CuLiS in P6₃/mmc, #194, +3% biaxial strain in the (0001) plane by DFT (PBE) → relative change in the (0001) interplanar spacing -2.901 %
Cd₂Hf in P6₃/mmc, #194, +1% biaxial strain in the (0001) plane by DFT (PBEsol) → relative change in the (0001) interplanar spacing -0.732 %
ordered Cd₀.₄Zn₀.₆S in R3m, #160, +1.2% biaxial strain in the (0001) plane by DFT (PBEsol) → relative change in the (0001) interplanar spacing -0.877 %
ordered Al₀.₈Ga₀.₂N in R3m, #160, -1.6% biaxial strain in the (0001) plane by DFT (PBEsol) → relative change in the (0001) interplanar spacing 0.630 %
Al₄Te₂SeS in P3m1, #156, -1.6% biaxial strain in the (0001) plane by PBE+D3(BJ) → relative change in the (0001) interplanar spacing 1.060 %
ordered NbS₀.₅Se₁.₅ in P6̄m2, #187, +1% biaxial strain in the (0001) plane by PBE+D3(BJ) → relative change in the (0001) interplanar spacing -0.476 %
Fe₂BiTiO₆ in R3, #146, +3% biaxial strain in the (0001) plane by DFT (PBEsol) → relative change in the (0001) interplanar spacing -3.754 %
2H delafossite GaCuO₂, -0.5% biaxial strain in the (0001) plane by DFT (PBE) → relative change in the (0001) interplanar spacing 0.205 %
Al₃NPAs in P3m1, #156, +1% biaxial strain in the (0001) plane by DFT (PBEsol) → relative change in the (0001) interplanar spacing -0.507 %
In₃Te₄ in R3̄m, #166, +2.4% biaxial strain in the (0001) plane by PBE+D3(BJ) → relative change in the (0001) interplanar spacing -2.880 %
Li2AgHF2 in P-3m1, -2.25% biaxial strain in the (0001) plane by DFT (PBEsol) → relative change in the (0001) interplanar spacing 1.094 %
TiSiC₂ in P3m1, #156, -1% biaxial strain in the (0001) plane by DFT (PBE) → relative change in the (0001) interplanar spacing 1.083 %